Computed values

Calculations on the F<sub>N</sub>-Mn<sub>Ga</sub> associate in gallium mononitride (charge +2, spin 2, about Cs symmetry, nucleus: Ga with 4 N at 1.94 to 1.97 Å, 3.3 Å from the atom with the most spin) with PBEsol on HSE06 geometries (remark: the isotropic part lacks core polarization) yield an isotropic ⁶⁹Ga hyperfine coupling a of 19.5 MHz and an axial ⁶⁹Ga hyperfine coupling b (A∥ = a + 2b) of 1.35 MHz.